Simulation summary

Within HSE, Mn2VS4 (space group C2/m) is found to have a mean density of states in a window of roughly ±0.2 eV centred on EF of 0.232 states/eV per atom, a spin polarization ratio near the Fermi energy of 86.63 % and a largest single-site spin moment (m_max) of 3.751 Bohr magnetons.
Within HISS, the (11-20) surface of Nb2WMoC4 (space group P3m1) (5.9 Å film) is found to have a mean density of states in a window of roughly ±0.2 eV centred on EF of 0.383 states/eV per atom.